DFT results

formula	space group	system	functional	remark	result
amorphous In-Ga-Zn-O (In:Ga:Zn = 3:2:1)	-	O atom (bonded to 1 In and 2 Ga at 1.79 to 2.12 Å) (the lower in coupling of 2 such), defect-free, quenched sample 4	r2SCAN	such values missed their lab check; a learned potential made the glass	¹⁷O quadrupole coupling constant (C_Q) 5.35 MHz; asymmetry parameter of the nuclear quadrupole interaction 0.45
cubic Ru	Fm3̄m, no. 225	under a constant hydrostatic pressure of 4 GPa, in tension along [100], other stresses relaxed, stress and strain counted from the hydrostatic state	PBEsol	past the first instability in r2SCAN	true tensile stress σ at ε = 22.5% 54.2 GPa; true tensile stress σ at ε = 25% 54.2 GPa; true tensile stress σ at ε = 27.5% 54.1 GPa; true tensile stress σ at ε = 30% 53.8 GPa; true tensile stress σ at ε = 32.5% 52.3 GPa
non-crystalline In-Ga oxide of metal composition In:Ga = 2:1	-	O atom (neighbours Ga at 1.82 Å (which has 5 O), Ga at 1.91 Å (6 O), In at 2.15 Å (6 O)), defect-free, quenched sample 3, 1 eV broadening, energy scale calibrated to ZnO's measured peak	r2SCAN with half a core hole	not checked against measurements; a learned potential made the glass	O K-edge XAS peak cross-section (1st of 2 peaks) 0.95 Mb; O K-edge XAS intensity at the top of peak 2 of 2 (as a cross section) 1.11 Mb
HF adsorbed on Si-terminated PtSi(011) (axes b < a < c) precovered with 5.1 F per nm²	-	1.58 nm² cell	rev-vdW-DF2	-	sum of net atomic Bader charges over the adsorbate -0.02 e; work function change upon adsorption, ΔΦ -0.03 eV; highest-frequency harmonic mode of the adsorbate 3754 cm⁻¹
Hf(CH2)(CH3) adsorbed on Si-terminated HfSi(210) (axes b < c < a)	-	-	rev-vdW-DF2	-	sum of net atomic Bader charges over the adsorbate -0.18 e; adsorption-induced work function change at a coverage of one adsorbate per 1.07 nm² -0.78 eV; highest-frequency harmonic mode of the adsorbate 2946 cm⁻¹
monoclinic HfO₂	-	V_Hf–W_Hf center, charge -3, spin 1/2, about C1 symmetry, nucleus: O with 1 W at 1.81 Å and 1 Hf at 2.06 Å, 1.81 Å from the atom with the most spin	r2SCAN on HSE06 geometries	in a test radical the isotropic part was over 25% off the all-electron value	isotropic hyperfine parameter a for ¹⁷O 1.89 MHz; axial component of the ¹⁷O hyperfine tensor, (A∥ − A_iso)/2 2.52 MHz
cubic InP	F4̄3m, no. 216	P primary knock-on atom (PKA), bonded to 4 In, 144-atom cell at 0 K, kicked along [-0.2 -1 -0.57], 29° from pointing at a bonded neighbour, on a line that passes 1.2 Å from the In atom 2.2 Å ahead, one trajectory after a recoil of 14.3 eV	r2SCAN molecular dynamics	-	final N_vac(In) 0.00; final N_vac(P) 1; final N_int + N_off-site + N_antisite 3; number of same-species replacements 0.00; final PKA distance d_final from its starting site 3.1 angstrom
surface-hydroxylated bixbyite-structured In₂O₃(111) bearing 3.4 bridge-bonded OH per nm²	-	C atom (in C5H7O2; bonded to H and 2 C) of reacted acetylacetone (enol) (split into C5H7O2 (on In) and H (on O)), coverage 0.56 per nm²	HSE06 ΔSCF on r2SCAN+rVV10 geometries	not checked against measurements; other products may be lower	C 1s core-level shift (CLS) referenced to the C with H and 2 C as bonded neighbors in an isolated Hacac molecule -1.48 eV